DFT results

tetragonal P42/nmc ZrO₂ co-doped with Sc on 6.25% of cation sites and H on 3.12% of anion sites, σ = 0, single SQS configuration, Zr₃₀Sc₂O₆₂H₂; HSE06 on r2SCAN+rVV10 geometries (remark: the same calculation in r2SCAN+rVV10 missed its lab check); energy difference from the polar Pca2_1 phase, E − E(Pca2_1): 28.6 meV per formula unit